DFT results

According to r2SCAN, RhAuSn2 (P-3m1) has a magnetic moment of 0.00 μ_B/atom.
At the r2SCAN level, Ag2FeSiSe4 (Pmn21) shows a magnetic moment of 0.00 μ_B/atom.
At the r2SCAN level, Y2Tc3Os (P63/mmc) shows a magnetic moment of 0.00 μ_B/atom.
According to rev-vdW-DF2, WTeSe (C2/m) has a magnetic moment of 0.00 μ_B/atom.